Relaxed structures from a DFT study of Mn substituting for Si at the Σ5 (310)[001] symmetric tilt grain boundary in fluorite CoSi2

They can include metastable forms and reference structures, such as a clean host or a free molecule. Learned potentials proposed many of the starting structures, and made any amorphous part.

A periodic cell (58 Co, 1 Mn and 115 Si atoms), relaxed in r2SCAN with the first 30 atoms held:
174
Lattice="10.6311 0 0 0 8.4046 0 0 0 24.8159" pbc="T T T"
Co 2.725 0.786 0.029
Si 3.656 7.072 0.006
Co 8.019 0.847 0.064
Si 0.061 6.964 0.959
Si 1.296 2.67 1.147
Si 9.299 2.707 1.142
Si 6.72 2.503 1.173
Si 3.938 2.69 1.153
Co 5.468 6.508 1.215
Co 7.831 4.404 1.833
Si 4.041 0.046 1.969
Si 6.635 0.032 1.978
Si 9.235 0.237 1.963
Si 1.421 0.259 1.953
Co 2.629 4.325 1.968
Co 8.079 4.057 22.852
Si 1.355 8.123 22.975
Si 9.35 8.109 22.986
Si 1.401 2.174 23.518
Si 9.254 2.189 23.509
Co 5.449 6.568 23.541
Si 6.733 2.352 23.583
Si 3.936 2.537 23.591
Co 0.077 6.292 23.7
Co 10.608 3.738 24.37
Si 6.377 4.64 24.621
Co 4.04 4.792 24.641
Si 8.87 5.306 24.746
Si 1.798 5.151 24.792
Si 7.248 7.15 24.793
Co 5.314 1.773 2.72
Co 10.605 1.852 2.803
Si 1.351 5.988 2.818
Si 9.26 5.996 2.78
Si 3.973 5.965 2.872
Si 6.678 6.004 3.002
Si 9.232 3.527 3.616
Co 2.653 7.711 3.632
Si 1.339 3.504 3.662
Si 3.98 3.466 3.667
Si 6.614 3.477 3.653
Co 8 7.722 3.669
Co 10.595 5.18 4.447
Si 1.311 0.979 4.489
Si 3.997 0.974 4.492
Si 6.619 0.97 4.505
Si 9.304 0.999 4.504
Co 5.301 5.141 4.555
Co 2.656 2.635 5.34
Co 7.947 2.657 5.319
Si 1.317 6.852 5.32
Si 3.975 6.853 5.337
Si 9.296 6.861 5.347
Si 6.632 6.866 5.365
Si 1.31 4.339 6.147
Co 5.301 0.135 6.198
Co 10.618 0.135 6.163
Si 3.965 4.306 6.202
Si 6.64 4.323 6.216
Si 9.29 4.336 6.163
Si 1.319 1.807 7.018
Si 9.271 1.814 7.027
Co 2.649 6.006 7.017
Co 7.962 6.026 7.022
Si 3.956 1.796 7.059
Si 6.641 1.81 7.056
Co 0.001 3.498 7.847
Si 1.319 7.688 7.812
Si 9.269 7.723 7.84
Co 5.305 3.495 7.903
Si 3.983 7.673 7.872
Si 6.61 7.677 7.896
Si 3.931 5.143 8.708
Si 6.681 5.149 8.697
Si 1.303 5.198 8.675
Si 9.33 5.216 8.658
Co 2.591 0.918 8.753
Co 7.949 0.95 8.773
Si 1.288 2.641 9.539
Si 9.306 2.631 9.494
Si 3.907 2.669 9.481
Co 10.628 6.986 9.519
Si 6.638 2.72 9.634
Co 5.295 6.775 9.633
Si 3.951 0.071 10.352
Si 6.598 0.074 10.381
Co 2.558 4.31 10.444
Co 8.129 4.348 10.363
Si 1.264 0.222 10.572
Si 9.289 0.222 10.553
Si 1.325 6.131 11.094
Si 9.255 6.161 11.095
Co 5.167 1.818 11.153
Si 6.691 5.88 11.176
Si 3.872 6.035 11.171
Co 10.558 2.019 11.292
Co 10.625 4.572 12.053
Co 6.551 3.626 12.242
Si 4.199 3.738 12.225
Si 8.797 3.2 12.336
Si 3.353 1.226 12.4
Si 7.002 1.344 12.403
Si 1.75 3.087 12.352
Co 2.544 7.544 12.447
Co 7.986 7.645 12.421
Si 6.694 5.722 13.546
Co 5.177 1.821 13.625
Si 1.314 5.707 13.558
Si 9.321 5.77 13.557
Si 3.898 5.902 13.571
Co 2.765 4.027 14.26
Co 8.014 4.081 14.341
Si 1.437 8.161 14.316
Si 9.202 8.181 14.284
Si 4 8.357 14.398
Si 6.604 8.351 14.369
Co 5.322 6.628 15.111
Si 1.46 2.47 15.221
Si 9.209 2.472 15.222
Co 0.019 6.585 15.22
Si 6.639 2.446 15.271
Si 3.981 2.411 15.401
Mn 0.007 0.785 15.756
Co 7.986 0.693 16.041
Si 1.384 4.896 16.04
Si 4.023 4.93 16.049
Co 2.644 0.674 16.092
Si 6.648 4.936 16.052
Si 9.296 4.908 16.061
Co 0.032 3.212 16.848
Si 1.387 7.357 16.892
Si 4.03 7.43 16.911
Si 6.627 7.435 16.89
Si 9.254 7.376 16.877
Co 5.334 3.269 16.963
Si 6.653 1.554 17.744
Si 9.258 1.603 17.747
Co 2.705 5.739 17.734
Co 7.949 5.752 17.742
Si 4.007 1.546 17.778
Si 1.388 1.593 17.77
Co 0.009 8.308 18.44
Si 9.305 4.068 18.533
Si 1.345 4.073 18.557
Si 4.003 4.077 18.636
Si 6.65 4.088 18.629
Co 5.334 8.273 18.602
Co 2.669 2.387 19.445
Co 7.977 2.4 19.441
Si 1.345 6.606 19.404
Si 9.313 6.617 19.396
Si 3.997 6.593 19.471
Si 6.665 6.6 19.466
Si 1.337 0.675 20.219
Si 9.328 0.701 20.195
Co 10.618 4.905 20.201
Si 4.013 0.722 20.299
Si 6.649 0.726 20.284
Co 5.319 4.908 20.342
Si 1.276 3.175 21.067
Si 9.338 3.189 21.088
Si 3.935 3.256 21.124
Si 6.691 3.254 21.128
Co 8.049 7.48 21.144
Co 2.655 7.454 21.159
Si 1.319 5.748 21.847
Co 0.001 1.367 21.945
Si 6.748 5.73 21.9
Si 9.335 5.727 21.912
Co 5.317 1.623 22.035
Si 3.95 5.68 22.053
Si 6.664 8.315 22.746
Co 2.456 4.046 22.778
Si 4.022 8.315 22.779

A periodic cell (58 Co, 1 Mn and 115 Si atoms, net moment 3.6 μB), relaxed in r2SCAN with the first 30 atoms held:
174
Lattice="10.6311 0 0 0 8.4046 0 0 0 24.8159" pbc="T T T"
Co 2.725 0.786 0.029
Si 3.656 7.072 0.006
Co 8.019 0.847 0.064
Si 0.061 6.964 0.959
Si 1.296 2.67 1.147
Si 9.299 2.707 1.142
Si 6.72 2.503 1.173
Si 3.938 2.69 1.153
Co 5.468 6.508 1.215
Co 7.831 4.404 1.833
Si 4.041 0.046 1.969
Si 6.635 0.032 1.978
Si 9.235 0.237 1.963
Si 1.421 0.259 1.953
Co 2.629 4.325 1.968
Co 8.079 4.057 22.852
Si 1.355 8.123 22.975
Si 9.35 8.109 22.986
Si 1.401 2.174 23.518
Si 9.254 2.189 23.509
Co 5.449 6.568 23.541
Si 6.733 2.352 23.583
Si 3.936 2.537 23.591
Co 0.077 6.292 23.7
Co 10.608 3.738 24.37
Si 6.377 4.64 24.621
Co 4.04 4.792 24.641
Si 8.87 5.306 24.746
Si 1.798 5.151 24.792
Si 7.248 7.15 24.793
Co 5.314 1.774 2.723
Co 10.605 1.853 2.807
Si 1.359 5.997 2.815
Si 9.255 6.004 2.777
Si 3.975 5.97 2.88
Si 6.672 6.006 3.007
Si 9.233 3.533 3.615
Co 2.655 7.72 3.636
Si 1.338 3.51 3.663
Si 3.983 3.473 3.669
Si 6.608 3.486 3.652
Co 7.997 7.728 3.674
Co 10.598 5.2 4.439
Si 1.31 0.985 4.498
Si 3.998 0.979 4.504
Si 6.614 0.974 4.516
Si 9.306 1.003 4.515
Co 5.299 5.149 4.569
Co 2.665 2.648 5.343
Co 7.938 2.668 5.316
Si 1.323 6.864 5.331
Si 3.971 6.865 5.354
Si 6.626 6.879 5.368
Si 9.295 6.872 5.354
Si 1.328 4.367 6.128
Si 9.27 4.363 6.138
Co 5.295 0.141 6.221
Co 10.622 0.132 6.189
Si 3.968 4.32 6.22
Si 6.633 4.331 6.231
Si 1.32 1.815 7.006
Si 9.276 1.831 7.008
Co 2.649 6.031 7.042
Co 7.952 6.05 7.032
Si 3.964 1.82 7.078
Si 6.636 1.834 7.061
Co 10.629 3.527 7.782
Co 5.303 3.521 7.944
Si 1.299 7.701 7.869
Si 3.983 7.695 7.933
Si 6.609 7.697 7.91
Si 9.29 7.729 7.873
Si 9.334 5.225 8.642
Co 2.587 0.945 8.742
Si 1.292 5.202 8.673
Si 3.929 5.162 8.721
Si 6.674 5.182 8.707
Co 7.979 0.985 8.755
Si 1.284 2.659 9.461
Si 3.915 2.656 9.547
Si 9.325 2.682 9.463
Co 10.614 6.949 9.618
Si 6.656 2.754 9.658
Co 5.286 6.811 9.714
Si 6.622 0.146 10.305
Co 2.512 4.291 10.434
Co 8.155 4.38 10.355
Si 3.843 0.172 10.462
Si 1.303 0.29 10.588
Si 9.287 0.31 10.553
Co 5.248 1.786 11.148
Si 1.464 6.252 11.099
Si 9.082 6.31 11.109
Si 6.646 5.79 11.195
Si 3.894 5.909 11.173
Co 10.624 2.121 11.297
Co 10.58 4.802 11.772
Si 4.147 3.599 12.232
Co 6.583 3.621 12.247
Si 7.075 1.384 12.409
Si 1.589 3.346 12.406
Si 8.875 3.296 12.354
Mn 5.27 7.753 12.356
Co 2.711 7.492 12.462
Co 7.849 7.634 12.467
Si 0.018 1.415 13.355
Si 1.292 5.706 13.511
Si 9.33 5.746 13.525
Co 5.213 1.755 13.61
Si 6.691 5.644 13.573
Si 3.883 5.802 13.602
Co 2.73 3.969 14.239
Si 1.441 8.169 14.329
Si 9.207 8.176 14.341
Si 3.939 0 14.365
Co 8.038 4.059 14.367
Si 6.614 8.39 14.439
Co 5.315 6.627 15.068
Si 1.355 2.396 15.203
Si 9.307 2.412 15.223
Si 6.632 2.455 15.243
Co 0.024 6.569 15.172
Si 3.98 2.405 15.354
Co 7.992 0.715 16.044
Si 1.379 4.886 16.015
Si 4.002 4.916 16.04
Co 2.631 0.697 16.073
Si 6.659 4.935 16.061
Si 9.304 4.907 16.057
Co 0.032 3.227 16.864
Co 5.327 3.277 16.941
Si 1.323 7.41 16.887
Si 4.017 7.437 16.869
Si 6.631 7.433 16.877
Si 9.327 7.428 16.881
Si 1.334 1.544 17.75
Si 6.653 1.565 17.738
Si 9.314 1.556 17.734
Co 2.69 5.756 17.706
Co 7.966 5.776 17.73
Si 3.999 1.552 17.752
Si 9.297 4.06 18.536
Si 1.356 4.067 18.553
Si 3.99 4.079 18.616
Si 6.657 4.094 18.606
Co 0.013 8.267 18.565
Co 5.328 8.265 18.579
Co 2.667 2.373 19.424
Co 7.978 2.392 19.428
Si 1.354 6.582 19.414
Si 9.309 6.591 19.412
Si 3.993 6.591 19.453
Si 6.663 6.599 19.459
Si 1.359 0.674 20.242
Si 9.307 0.704 20.215
Co 10.622 4.881 20.212
Si 4.017 0.717 20.288
Si 6.64 0.722 20.27
Co 5.316 4.903 20.322
Si 1.282 3.162 21.06
Si 3.93 3.25 21.106
Si 6.694 3.25 21.113
Si 9.334 3.18 21.084
Co 2.675 7.445 21.166
Co 8.031 7.473 21.152
Si 1.324 5.75 21.846
Si 6.734 5.716 21.894
Si 9.332 5.729 21.91
Co 0 1.367 21.957
Co 5.317 1.627 22.03
Si 3.962 5.667 22.049
Si 6.659 8.318 22.748
Co 2.458 4.042 22.774
Si 4.029 8.317 22.779

A periodic cell (58 Co, 1 Mn and 115 Si atoms, net moment 2.5 μB), relaxed in r2SCAN with the first 30 atoms held:
174
Lattice="10.6311 0 0 0 8.4046 0 0 0 24.8159" pbc="T T T"
Co 2.725 0.786 0.029
Si 3.656 7.072 0.006
Co 8.019 0.847 0.064
Si 0.061 6.964 0.959
Si 1.296 2.67 1.147
Si 9.299 2.707 1.142
Si 6.72 2.503 1.173
Si 3.938 2.69 1.153
Co 5.468 6.508 1.215
Co 7.831 4.404 1.833
Si 4.041 0.046 1.969
Si 6.635 0.032 1.978
Si 9.235 0.237 1.963
Si 1.421 0.259 1.953
Co 2.629 4.325 1.968
Co 8.079 4.057 22.852
Si 1.355 8.123 22.975
Si 9.35 8.109 22.986
Si 1.401 2.174 23.518
Si 9.254 2.189 23.509
Co 5.449 6.568 23.541
Si 6.733 2.352 23.583
Si 3.936 2.537 23.591
Co 0.077 6.292 23.7
Co 10.608 3.738 24.37
Si 6.377 4.64 24.621
Co 4.04 4.792 24.641
Si 8.87 5.306 24.746
Si 1.798 5.151 24.792
Si 7.248 7.15 24.793
Co 5.317 1.774 2.721
Co 10.608 1.852 2.803
Si 1.356 5.99 2.817
Si 9.263 5.995 2.78
Si 3.977 5.964 2.875
Si 6.681 6.006 3.003
Si 9.237 3.527 3.615
Co 2.658 7.712 3.632
Si 1.345 3.503 3.663
Si 3.985 3.467 3.667
Si 6.619 3.477 3.653
Co 8.005 7.721 3.671
Co 10.601 5.181 4.447
Si 1.319 0.982 4.489
Si 4.004 0.973 4.494
Si 6.627 0.97 4.503
Si 9.312 0.998 4.506
Co 5.309 5.141 4.556
Co 2.668 2.637 5.341
Co 7.954 2.659 5.319
Si 1.328 6.85 5.321
Si 3.984 6.854 5.339
Si 9.303 6.86 5.35
Si 6.646 6.861 5.374
Si 1.327 4.343 6.142
Co 0 0.132 6.163
Co 5.314 0.134 6.198
Si 3.982 4.305 6.209
Si 6.648 4.326 6.22
Si 9.299 4.336 6.161
Si 1.334 1.803 7.02
Si 9.287 1.815 7.019
Co 2.663 6.006 7.02
Co 7.98 6.02 7.036
Si 3.974 1.8 7.059
Si 6.647 1.815 7.052
Co 0.018 3.501 7.833
Si 1.335 7.688 7.812
Si 9.286 7.724 7.841
Co 5.324 3.5 7.918
Si 4.002 7.671 7.876
Si 6.627 7.679 7.898
Si 3.945 5.146 8.711
Si 6.715 5.139 8.717
Si 1.319 5.195 8.679
Si 9.35 5.211 8.675
Co 2.612 0.916 8.751
Co 7.962 0.961 8.758
Si 1.298 2.632 9.537
Si 9.328 2.64 9.477
Si 3.92 2.664 9.485
Co 0.017 6.994 9.531
Si 6.663 2.717 9.648
Co 5.329 6.773 9.635
Si 3.981 0.072 10.351
Si 6.622 0.095 10.39
Co 8.172 4.325 10.407
Si 9.312 0.212 10.48
Co 2.568 4.295 10.451
Si 1.292 0.235 10.568
Si 1.347 6.123 11.092
Si 9.278 6.165 11.106
Co 5.186 1.835 11.156
Si 6.716 5.877 11.183
Si 3.9 6.02 11.159
Co 10.536 2.027 11.336
Co 10.629 4.587 12.059
Si 4.217 3.75 12.234
Co 6.576 3.637 12.265
Si 3.358 1.23 12.38
Si 6.99 1.352 12.449
Si 1.752 3.053 12.356
Co 2.589 7.53 12.407
Co 8.02 7.687 12.377
Si 8.819 3.198 12.469
Si 9.626 0.829 13.089
Co 5.154 1.851 13.625
Si 1.314 5.705 13.559
Si 6.716 5.837 13.552
Si 3.909 5.915 13.566
Si 9.318 5.897 13.586
Co 2.792 4.047 14.249
Si 1.366 8.136 14.194
Co 7.969 4.196 14.371
Si 3.981 8.375 14.379
Si 6.602 8.373 14.4
Si 9.104 2.476 15.107
Co 5.298 6.661 15.122
Si 1.479 2.509 15.174
Si 6.614 2.487 15.269
Co 0.074 6.583 15.256
Si 3.966 2.415 15.4
Mn 10.561 0.724 15.809
Co 2.555 0.69 16.029
Si 1.385 4.898 16.031
Si 4.02 4.943 16.049
Co 7.962 0.748 16.078
Si 9.287 4.939 16.053
Si 6.61 4.957 16.073
Co 0.006 3.167 16.747
Si 1.409 7.352 16.945
Si 3.99 7.448 16.9
Si 9.208 7.36 16.852
Si 6.624 7.453 16.891
Co 5.305 3.267 16.975
Si 6.633 1.561 17.748
Co 2.697 5.721 17.74
Si 3.973 1.539 17.76
Si 1.376 1.591 17.791
Si 9.245 1.612 17.789
Co 7.929 5.749 17.754
Si 1.319 4.054 18.526
Si 9.295 4.059 18.507
Co 10.63 8.306 18.461
Si 6.627 4.096 18.636
Co 5.305 8.277 18.591
Si 3.996 4.082 18.656
Co 2.654 2.385 19.438
Co 7.96 2.405 19.443
Si 1.335 6.599 19.412
Si 9.302 6.617 19.388
Si 3.987 6.588 19.472
Si 6.645 6.605 19.471
Si 1.329 0.672 20.226
Si 9.317 0.704 20.205
Co 10.607 4.89 20.174
Si 4.003 0.726 20.304
Si 6.629 0.727 20.279
Co 5.308 4.917 20.364
Si 1.27 3.177 21.067
Si 9.327 3.19 21.087
Si 3.921 3.253 21.121
Si 6.685 3.256 21.131
Co 8.04 7.48 21.142
Co 2.648 7.452 21.16
Si 1.304 5.74 21.836
Co 10.628 1.371 21.945
Si 6.756 5.729 21.904
Si 9.336 5.726 21.901
Co 5.313 1.626 22.036
Si 3.932 5.676 22.067
Si 6.661 8.317 22.747
Co 2.447 4.045 22.78
Si 4.019 8.317 22.779

A periodic cell (58 Co and 116 Si atoms), relaxed in r2SCAN with the first 30 atoms held:
174
Lattice="10.6311 0 0 0 8.4046 0 0 0 24.8159" pbc="T T T"
Co 2.725 0.786 0.029
Si 3.656 7.072 0.006
Co 8.019 0.847 0.064
Si 0.061 6.964 0.959
Si 1.296 2.67 1.147
Si 9.299 2.707 1.142
Si 6.72 2.503 1.173
Si 3.938 2.69 1.153
Co 5.468 6.508 1.215
Co 7.831 4.404 1.833
Si 4.041 0.046 1.969
Si 6.635 0.032 1.978
Si 9.235 0.237 1.963
Si 1.421 0.259 1.953
Co 2.629 4.325 1.968
Co 8.079 4.057 22.852
Si 1.355 8.123 22.975
Si 9.35 8.109 22.986
Si 1.401 2.174 23.518
Si 9.254 2.189 23.509
Co 5.449 6.568 23.541
Si 6.733 2.352 23.583
Si 3.936 2.537 23.591
Co 0.077 6.292 23.7
Co 10.608 3.738 24.37
Si 6.377 4.64 24.621
Co 4.04 4.792 24.641
Si 8.87 5.306 24.746
Si 1.798 5.151 24.792
Si 7.248 7.15 24.793
Co 5.316 1.776 2.718
Co 10.607 1.855 2.801
Si 1.36 5.996 2.813
Si 9.261 6.001 2.773
Si 3.973 5.969 2.871
Si 6.684 6.011 2.999
Si 6.615 3.484 3.647
Si 9.239 3.536 3.609
Co 2.658 7.717 3.631
Si 1.34 3.512 3.657
Si 3.988 3.474 3.661
Co 8.005 7.726 3.668
Co 10.601 5.196 4.437
Si 1.322 0.991 4.484
Si 4 0.983 4.487
Si 6.628 0.98 4.496
Si 9.307 1.008 4.5
Co 5.308 5.15 4.548
Co 2.668 2.653 5.332
Co 7.951 2.673 5.31
Si 1.326 6.864 5.319
Si 3.985 6.864 5.336
Si 9.305 6.875 5.345
Si 6.642 6.873 5.365
Si 1.335 4.367 6.125
Si 9.289 4.36 6.142
Co 0 0.148 6.158
Co 5.313 0.147 6.186
Si 3.978 4.324 6.201
Si 6.649 4.344 6.212
Si 1.331 1.823 7.005
Si 3.983 1.822 7.041
Si 6.637 1.835 7.037
Si 9.287 1.833 7
Co 2.663 6.025 7.02
Co 7.976 6.041 7.028
Co 0.017 3.536 7.798
Si 1.336 7.712 7.812
Si 9.282 7.745 7.834
Co 5.321 3.526 7.908
Si 4.005 7.689 7.869
Si 6.622 7.696 7.889
Co 2.629 0.942 8.719
Co 7.947 0.983 8.737
Si 1.316 5.219 8.676
Si 3.944 5.167 8.713
Si 6.71 5.165 8.71
Si 9.352 5.242 8.662
Si 9.298 2.674 9.405
Si 1.316 2.665 9.482
Si 3.923 2.686 9.474
Co 0.014 7.016 9.527
Si 6.656 2.742 9.636
Co 5.327 6.796 9.636
Si 3.976 0.102 10.344
Si 6.618 0.122 10.379
Si 9.312 0.248 10.445
Co 8.172 4.352 10.391
Si 1.291 0.279 10.513
Co 2.57 4.311 10.458
Si 1.334 6.139 11.094
Si 9.29 6.186 11.113
Co 5.183 1.867 11.152
Co 10.523 2.12 11.223
Si 6.722 5.902 11.18
Si 3.89 6.047 11.155
Co 10.63 4.673 12.169
Co 6.58 3.659 12.277
Si 4.212 3.782 12.262
Si 3.361 1.262 12.372
Si 6.983 1.371 12.434
Si 1.728 3.046 12.366
Si 8.822 3.232 12.402
Co 2.583 7.576 12.38
Co 8.034 7.729 12.368
Si 9.695 0.902 12.968
Si 6.723 5.843 13.549
Co 5.159 1.853 13.635
Si 1.322 5.862 13.599
Si 3.898 5.972 13.554
Si 9.311 6.018 13.619
Si 1.212 8.373 14.018
Co 2.762 4.146 14.271
Co 8.034 4.227 14.354
Si 3.965 8.391 14.376
Si 6.616 8.388 14.392
Si 9.168 2.417 14.959
Si 1.45 2.506 15.008
Co 5.304 6.673 15.12
Si 6.674 2.49 15.242
Co 0.057 6.762 15.319
Si 3.914 2.434 15.375
Si 10.505 0.626 16.046
Co 2.456 0.695 15.992
Si 1.36 4.927 16.029
Co 8.049 0.722 16.087
Si 4.033 4.943 16.053
Si 6.621 4.939 16.051
Si 9.322 4.945 16.05
Co 0.012 3.079 16.664
Co 5.316 3.233 16.934
Si 3.977 7.447 16.885
Si 6.633 7.439 16.887
Si 1.462 7.314 17.033
Si 9.158 7.299 16.986
Si 3.963 1.529 17.737
Si 6.648 1.544 17.735
Si 1.395 1.582 17.835
Co 2.713 5.683 17.76
Co 7.915 5.688 17.766
Si 9.211 1.612 17.868
Si 1.324 4.024 18.511
Si 9.299 4.028 18.505
Co 10.628 8.296 18.497
Si 6.606 4.062 18.641
Co 5.304 8.269 18.568
Si 4.018 4.054 18.651
Co 2.672 2.368 19.448
Si 1.343 6.576 19.44
Si 9.293 6.587 19.423
Co 7.941 2.392 19.474
Si 3.997 6.575 19.475
Si 6.636 6.587 19.467
Si 9.309 0.688 20.247
Co 10.612 4.861 20.16
Si 1.338 0.662 20.258
Si 4.013 0.708 20.304
Si 6.618 0.709 20.281
Co 5.307 4.904 20.369
Si 1.28 3.168 21.07
Si 3.924 3.245 21.126
Si 6.678 3.25 21.146
Si 9.325 3.183 21.096
Co 8.027 7.463 21.145
Co 2.658 7.437 21.164
Si 1.301 5.727 21.84
Si 6.75 5.718 21.906
Si 9.341 5.714 21.903
Co 0 1.377 21.955
Co 5.311 1.618 22.042
Si 3.936 5.667 22.072
Si 6.659 8.314 22.75
Co 2.449 4.042 22.784
Si 4.02 8.312 22.781

A periodic cell (58 Co, 1 Mn and 115 Si atoms, net moment 2.8 μB), relaxed in r2SCAN with the first 30 atoms held:
174
Lattice="10.6311 0 0 0 8.4046 0 0 0 24.8159" pbc="T T T"
Co 2.725 0.786 0.029
Si 3.656 7.072 0.006
Co 8.019 0.847 0.064
Si 0.061 6.964 0.959
Si 1.296 2.67 1.147
Si 9.299 2.707 1.142
Si 6.72 2.503 1.173
Si 3.938 2.69 1.153
Co 5.468 6.508 1.215
Co 7.831 4.404 1.833
Si 4.041 0.046 1.969
Si 6.635 0.032 1.978
Si 9.235 0.237 1.963
Si 1.421 0.259 1.953
Co 2.629 4.325 1.968
Co 8.079 4.057 22.852
Si 1.355 8.123 22.975
Si 9.35 8.109 22.986
Si 1.401 2.174 23.518
Si 9.254 2.189 23.509
Co 5.449 6.568 23.541
Si 6.733 2.352 23.583
Si 3.936 2.537 23.591
Co 0.077 6.292 23.7
Co 10.608 3.738 24.37
Si 6.377 4.64 24.621
Co 4.04 4.792 24.641
Si 8.87 5.306 24.746
Si 1.798 5.151 24.792
Si 7.248 7.15 24.793
Co 5.312 1.773 2.72
Co 10.602 1.852 2.803
Si 1.346 5.985 2.821
Si 9.256 5.996 2.781
Si 3.971 5.966 2.874
Si 6.671 6.001 3.005
Si 9.225 3.523 3.618
Co 2.647 7.709 3.633
Si 1.335 3.505 3.661
Si 3.974 3.464 3.669
Si 6.607 3.478 3.654
Co 7.994 7.721 3.67
Co 10.587 5.178 4.45
Si 1.302 0.976 4.491
Si 3.988 0.974 4.49
Si 6.609 0.966 4.507
Si 9.295 1.001 4.504
Co 5.292 5.14 4.557
Co 2.647 2.635 5.339
Co 7.934 2.655 5.322
Si 1.307 6.849 5.324
Si 3.959 6.845 5.346
Si 9.282 6.855 5.349
Si 6.622 6.866 5.365
Si 1.296 4.332 6.15
Co 5.285 0.131 6.198
Co 10.603 0.13 6.162
Si 3.956 4.308 6.207
Si 6.62 4.316 6.222
Si 9.274 4.335 6.163
Si 1.303 1.804 7.013
Si 9.255 1.808 7.029
Co 2.627 5.997 7.031
Co 7.944 6.022 7.024
Si 3.947 1.798 7.059
Si 6.621 1.811 7.057
Co 10.616 3.49 7.846
Si 1.298 7.688 7.815
Si 9.249 7.721 7.837
Co 5.284 3.495 7.918
Si 3.963 7.672 7.872
Si 6.588 7.673 7.899
Co 2.579 0.924 8.738
Si 3.901 5.131 8.727
Si 6.662 5.15 8.699
Si 1.278 5.19 8.687
Si 9.31 5.206 8.659
Co 7.93 0.948 8.77
Si 1.263 2.634 9.546
Si 9.298 2.618 9.51
Si 3.882 2.664 9.5
Co 10.596 6.985 9.523
Si 6.621 2.712 9.637
Co 5.259 6.772 9.636
Si 3.919 0.084 10.358
Si 6.571 0.069 10.376
Co 8.11 4.336 10.361
Si 1.237 0.208 10.503
Si 9.255 0.221 10.542
Co 2.521 4.288 10.484
Si 1.298 6.131 11.087
Si 9.223 6.151 11.088
Co 5.161 1.819 11.159
Si 6.655 5.857 11.17
Si 3.84 6.043 11.185
Co 10.577 1.998 11.37
Co 10.625 4.578 12.041
Co 6.54 3.639 12.246
Si 8.793 3.186 12.344
Si 4.195 3.743 12.263
Si 7.009 1.346 12.383
Co 2.463 7.592 12.41
Co 7.922 7.616 12.382
Si 3.413 1.204 12.453
Si 1.723 3.084 12.469
Si 0.879 0.763 13.128
Si 6.674 5.739 13.541
Si 9.323 5.761 13.545
Co 5.214 1.823 13.638
Si 1.313 5.783 13.558
Si 3.856 5.994 13.574
Si 9.236 8.161 14.166
Co 2.806 4.1 14.272
Co 7.996 4.115 14.341
Si 6.596 8.361 14.351
Si 3.972 8.375 14.451
Si 1.552 2.465 15.117
Co 5.327 6.649 15.121
Si 9.174 2.511 15.199
Co 10.62 6.617 15.216
Si 6.647 2.461 15.274
Si 4.005 2.438 15.408
Mn 0.084 0.716 15.825
Co 8.068 0.702 15.974
Si 1.399 4.925 16.008
Si 9.312 4.931 16.041
Si 4.054 4.94 16.066
Si 6.647 4.949 16.053
Co 2.659 0.737 16.153
Co 0.049 3.174 16.741
Si 1.442 7.341 16.861
Si 4.028 7.447 16.916
Si 6.656 7.45 16.874
Si 9.238 7.371 16.917
Co 5.362 3.269 16.982
Si 6.682 1.545 17.722
Co 2.718 5.728 17.74
Co 7.965 5.744 17.738
Si 1.395 1.616 17.826
Si 4.026 1.561 17.792
Si 9.264 1.602 17.766
Si 1.351 4.064 18.529
Si 9.327 4.056 18.504
Co 0.021 8.308 18.453
Si 4.024 4.084 18.647
Si 6.66 4.103 18.647
Co 5.36 8.276 18.59
Co 7.99 2.4 19.429
Si 1.356 6.607 19.394
Si 9.325 6.615 19.401
Co 2.683 2.397 19.459
Si 4.013 6.597 19.471
Si 6.676 6.597 19.465
Si 1.348 0.677 20.233
Si 9.339 0.698 20.199
Co 10.627 4.892 20.174
Si 4.029 0.721 20.296
Si 6.657 0.733 20.285
Co 5.329 4.921 20.364
Si 1.284 3.18 21.072
Si 9.34 3.191 21.086
Si 3.941 3.263 21.13
Si 6.702 3.251 21.123
Co 8.056 7.481 21.142
Co 2.663 7.452 21.156
Si 1.316 5.746 21.835
Co 0.002 1.373 21.946
Si 6.768 5.734 21.904
Si 9.348 5.721 21.902
Co 5.321 1.625 22.036
Si 3.939 5.679 22.064
Si 6.667 8.315 22.745
Co 2.452 4.049 22.785
Si 4.025 8.318 22.778
